First-principles data

GeSSe, two-dimensional structure | r2SCAN (remark: doubtful) | E_vac − E_CBM: 3.96 eV
BiCuSr(112̄0) surface [P6₃/mmc, hexagonal], thickness t = 6.9 Å | HSE06 | E_vac − E_CBM: 3.53 eV
NiSn₂F₆(101̄0) surface [P3̄, trigonal], thickness t = 15.2 Å | r2SCAN | E_vac − E_CBM: 3.78 eV
CsPdBr3 [C2/m], (010) surface, 21.4 Å film | HSE12+SOC | E_vac − E_CBM: 4.21 eV
ordered SnSe₁.₅Te₀.₅ [Pmn2₁, orthorhombic], two-dimensional structure, 2-layer slab | HSE12s (remark: doubtful) | E_vac − E_CBM: 5.14 eV
CrCoO₄(110) surface [Cmcm, orthorhombic], thickness t = 13.4 Å | HSE06 | E_vac − E_CBM: 4.01 eV
Hf3PtS8 [P2/m], sheet, 1 layer | r2SCAN | E_vac − E_CBM: 5.06 eV
AsSeCl, two-dimensional structure | r2SCAN (remark: doubtful) | E_vac − E_CBM: 4.05 eV
PdBaO₃(112̄0) surface [P6₃mc, hexagonal], thickness t = 5.7 Å | vdW-DF-cx | E_vac − E_CBM: 2.81 eV
SnGe₂(001) surface [Cmcm, orthorhombic], H-capped slab of thickness 3.4 Å | r2SCAN+SOC | E_vac − E_CBM: 4.10 eV
Al₅NAs₄(010) surface [Cm, monoclinic], thickness t = 3.8 Å | LDA | E_vac − E_CBM: 3.58 eV
SrS₂(010) surface [C2/c, monoclinic], thickness t = 4.5 Å | r2SCAN+rVV10 | E_vac − E_CBM: 3.26 eV
wolframite-type VInO₄(001) surface, thickness t = 9.8 Å | PBEsol+U | E_vac − E_CBM: 4.82 eV
CuBaAs(100) surface [I4₁md, tetragonal], thickness t = 4.4 Å | r2SCAN | E_vac − E_CBM: 1.21 eV
Na₂FrAsS₄(100) surface [I4̄2m, tetragonal], thickness t = 7.2 Å | HISS | E_vac − E_CBM: 2.62 eV
AlSrSiH, (112̄0)-oriented slab, about 8 Å thick, with bromine in place of the outermost hydrogen | PBEsol | E_vac − E_CBM: 3.72 eV
MgZrN2 [I41/amd], (101) surface, 12.0 Å film | r2SCAN | E_vac − E_CBM: 2.77 eV
AlLiP₂S₆ [C2/c, monoclinic], two-dimensional structure, 2-layer slab | r2SCAN+D3(BJ) | E_vac − E_CBM: 3.48 eV
SnHgYb(112̄0) surface [P6₃mc, hexagonal], thickness t = 7.2 Å | HSEsol (remark: doubtful) | E_vac − E_CBM: 4.05 eV
HfMoO4 [Cmmm], (100) surface, 13.4 Å film | HSE06 (remark: doubtful) | E_vac − E_CBM: 4.98 eV
ordered HgSe₀.₅Te₀.₅(100) surface [P4̄m2, tetragonal], thickness t = 15.7 Å | HSE06 | E_vac − E_CBM: 4.73 eV
GaKSe₂(001) surface [C2/c, monoclinic], thickness t = 16.1 Å | SCAN+rVV10 | E_vac − E_CBM: 2.73 eV
MoSeTe [P6₃mc, hexagonal], two-dimensional structure, 2-layer slab | LDA (remark: doubtful) | E_vac − E_CBM: 3.75 eV
AgBO2 [C2/c], (001) surface, 3.8 Å film | r2SCAN | E_vac − E_CBM: 3.38 eV